Computed values

Crystal & Space group & Theory & Remark & Mean density of states in a window of roughly ±0.4 eV centred on E$_F$ [states/eV per atom] \\
\hline
tetragonal Ag$_2$CuSiS$_4$ & #82 & GGA-PBEsol & doubtful: the average over energy may be far from the value at the Fermi level itself, and can even change the other way & 0.541 \\